Calculated properties

1. FeAl15Sb12As4 (R3m): r2SCAN+rVV10 elastic shear modulus 32 GPa, E 82 GPa